First-principles data

Compound & Space group & Theory & Result \\
\hline
TlAuUSe₃ & Cmcm & r2SCAN+rVV10 & ΔEf -0.93 eV/atom \\
CaC₂O₄ & C2/m & r2SCAN & bandgap pressure coefficient αP 0.2 meV/GPa; calculated bandgap volume deformation potential αV -0.01 eV; calculated V(∂Eg^dir/∂V) -0.24 eV; bulk modulus (K) 45.9 GPa \\
AlSnO₃ & P-31m & r2SCAN shifted to the HSE06 gap & long-wavelength limit of the optical refractive index n∞ 1.89; electronic part of the relative permittivity (εel) 3.56; 589 nm refractive index 1.94; optical anisotropy Δn in the long-wavelength limit 0.157; optical birefringence at 589 nm 0.207; constringence 20 \\
Sr₂Si₂O₅(OH)₂·H₂O & Fdd2 & HSE06 & calculated VBM–CBM gap 6.80 eV \\
Zr₂Ni₆Zn & P-3m1 & r2SCAN & ρλ product along the least favorable axis 19.2 ×10⁻¹⁶ Ω m² \\
BaNi₅Ge₃ & Cmcm & r2SCAN & interband imaginary permittivity ε″ at 0.5 eV 75; interband imaginary permittivity ε″ at 0.75 eV 48; interband imaginary permittivity ε″ at 1 eV 38; interband imaginary permittivity ε″ at 1.25 eV 32; interband imaginary permittivity ε″ at 1.5 eV 25; interband imaginary permittivity ε″ at 2 eV 16 \\
BaTa₂N₄ & Cc & r2SCAN & r²SCAN energy gap without spin-orbit interaction 2.94 eV \\
Sr₂GeSe₄ & P2₁ & r2SCAN+rVV10 shifted to the HSE06 gap & n(589 nm) at 35° from c 2.52; refractive index for 589 nm light polarised at an angle of 53° to the a-axis 2.53; b-axis refractive index at 589 nm 2.53 \\
BaCu₃ & R-3m & r2SCAN & bare Drude plasma energy 4.17 eV; lowest principal unscreened plasma frequency 2.31 eV; lowest bulk plasmon energy 6.92 eV; localised surface plasmon Q factor (−ε1/ε2) for 633 nm light 0.75; solar absorptance of an opaque sample 39 %; luminous transmittance of a 10 nm thick film 42 % \\
Sc₄CoCu₂Al & R-3m & r2SCAN & reflectance at a wavelength of 450 nm 45 %; reflectance at a wavelength of 550 nm 44 %; reflectance at a wavelength of 633 nm 46 %; reflectance at a wavelength of 650 nm 46 % \\
YCuSbO & P4/nmm & r2SCAN & real part of the relative permittivity at 633 nm 2.1; Im(ε) at 633 nm 2.0 \\
SrSiO3 & P212121 & r2SCAN & electron band mass 0.45 m_e \\